- Ba1 Br6 Ca2 in P-31m: DFT (PBE) ΔHf -2.1 eV per atom
- SrAl2Se4 in Cccm: r2SCAN+rVV10 ΔHf -1.5 eV per atom
- Cr1 Na1 O8 W2 in P2/c: r2SCAN+U ΔHf -2.3 eV per atom
- Co2VSn in Fm-3m: r2SCAN meta-GGA ΔHf -0.1 eV per atom
- Co1 Ga3 Gd2 in P6/mmm: r2SCAN meta-GGA ΔHf -0.6 eV per atom
- Pb(OH)4 in Cc: r2SCAN+rVV10 ΔHf -1.0 eV per atom
- NaCo2O4 in Pmm2: r2SCAN+U ΔHf -1.3 eV per atom
- Ac2 Cs2 Pb1 S5 in R3m: r2SCAN+rVV10 ΔHf -1.9 eV per atom
- H1 Mn4 Na1 O4 in I-4: HSE06 hybrid DFT ΔHf -1.5 eV per atom
- alpha-HgI2: r2SCAN+rVV10 ΔHf -0.3 eV per atom; vs measured: formation enthalpy -25.3 kcal/mol (298 K)
- Ge3 Hg2 S7 in P2: r2SCAN meta-GGA ΔHf -0.3 eV per atom
- Ba1 K1 Tl4 in P-6m2: r2SCAN meta-GGA ΔHf -0.3 eV per atom
- Li1 Mn2 Rh5 Sb2 in R3m: r2SCAN meta-GGA ΔHf -0.5 eV per atom
- CaBeVN3 in Cc: r2SCAN meta-GGA ΔHf -1.2 eV per atom
- Ni2 Os1 Ta2 in P4/mmm: DFT (PBE) ΔHf -0.3 eV per atom
- Fe8GeSi3O16 in P-4m2: r2SCAN+U ΔHf -2.1 eV per atom
- Ge1 H4 in P-43m: r2SCAN+D4 ΔHf 0.1 eV per atom
- Au1 F3 Zn1 in Pm-3m: DFT (PBE) ΔHf -1.4 eV per atom
- Ba3 Ni1 S5 in P63/m: r2SCAN meta-GGA ΔHf -1.7 eV per atom
- Cr2 Fe1 Li1 O8 in P-4: r2SCAN meta-GGA ΔHf -1.8 eV per atom
- B2 Os1 Sc2 in P4/mbm: DFT (PBE) ΔHf -0.6 eV per atom
- B4 Sc1 W1 in Cmmm, nonmagnetic calculation: r2SCAN meta-GGA ΔHf -0.7 eV per atom
- Fe8 Ta4 Y1 in P6/mmm: r2SCAN meta-GGA ΔHf 0.0 eV per atom
- Ba3 Fe1 Te5 in P-62m: r2SCAN+rVV10 ΔHf -1.4 eV per atom
- Ge2 Pt2 Th1 in P4/nmm, nonmagnetic calculation: r2SCAN meta-GGA ΔHf -1.0 eV per atom
- Ba1 Cs2 O4 in I-42d: r2SCAN meta-GGA ΔHf -1.5 eV per atom
- Fe1 S1 in P63mc: r2SCAN meta-GGA ΔHf -0.5 eV per atom; vs measured: Fe1 S1 (α, iron-rich pyrrhotite): formation enthalpy -100 kJ/mol, or -0.5182 eV/atom
- Fe1 Ge2 Mn6 in P42/mnm: r2SCAN meta-GGA ΔHf -0.1 eV per atom
- Br2 Pt1 in Pnnm: r2SCAN+rVV10 ΔHf -0.2 eV per atom; vs measured: Br2 Pt1 (phase not stated): formation enthalpy -82 kJ/mol (298 K)
- Ag4 Gd1 Li5 in C2/m: r2SCAN meta-GGA ΔHf -0.1 eV per atom
- LiGaO2 in Cmc21, no spin: r2SCAN meta-GGA ΔHf -2.1 eV per atom
- Br6 Cs2 Rb1 Sc1 in Fm-3m: r2SCAN+rVV10 ΔHf -2.0 eV per atom